First-principles data

At the RPBE level, OH on clean Ag(111) (undissociated, 0.87 molecules/nm²) shows a shortest bond from adsorbate O to surface Ag of 2.32 Å.